First-principles data

hexagonal SrTa₄O₁₁ (strontium tantalum oxide) in P6₃22 | Boltzmann equation in r²SCAN | coherence fraction κC/(κP + κC) at 300 K from r2SCAN BTE calculations: 27.94 % | lattice thermal conductivity anisotropy ratio κ_max/κ_min at 300 K (BTE, r2SCAN): 1.87 | lattice thermal conductivity along the least conductive direction at 300 K (r2SCAN): 1.80 W/mK | ⟨Γ/ω⟩ (phonon BTE, r2SCAN, 300 K): 4.48 % | r2SCAN BTE lattice thermal conductivity at 300 K, averaged over x, y and z: 2.36 W/mK